r2SCAN+U run on Cd2Mn2O7 [P-1] finished: theoretical bandgap = 1.5 eV